Calculated properties

- molybdenum trioxide (space group Pm-3m): DFT (r2SCAN) shear modulus (Hill average) 122.4 GPa, Young's modulus (Hill average) 311.8 GPa, elastic constant C11 587.2 GPa, elastic constant C12 51.39 GPa, elastic constant C44 67.91 GPa
- RbNb2O6 (space group Fd-3m): PET-OMat-S (machine-learned potential) shear modulus (Hill average) 55.90 GPa, Young's modulus (Hill average) 138.5 GPa, elastic constant C11 150.0 GPa, elastic constant C12 57.76 GPa, elastic constant C44 63.57 GPa, Poisson's ratio (Hill average) 0.239